With DFT (r2SCAN), we obtain for AlIn5Sb6 (P31m) a unit-cell parameter a of 7.926 Å, a c of 7.536 Å, a mass per unit volume of 5.393 g/cm³ and a mean NN distance of 2.768 Å.